First-principles data

Mg₅Au₂ (space group C2/c) | r2SCAN meta-GGA | imaginary part of the dielectric constant due to interband transitions at 3 eV 5.6 | imaginary part of the dielectric constant due to interband transitions at 5 eV 2.0
Ti₈C₄N (space group R-3m) | r2SCAN meta-GGA | Ti-3d N(E_F) per eV per Ti atom 0.57 | C-2p N(E_F) per eV per C atom 0.055 | N-2p N(E_F) per eV per N atom 0.037
NaBaNbS4 (space group P21/c) | r2SCAN+rVV10 | calculated minimum direct band gap 2.57 eV
PdAuZn₄ (space group C2/m) | r2SCAN meta-GGA | Drude plasma energy ħΩ_p 8.06 eV | root mean square (RMS) electron velocity on the Fermi surface 11.8 ×10⁵ m/s | bulk resistivity × electron mean free path 9.11 ×10⁻¹⁶ Ω m² | minimum plasma frequency 7.69 eV | maximum Drude plasma frequency 8.31 eV | ρλ along the most favorable axis 8.51 ×10⁻¹⁶ Ω m²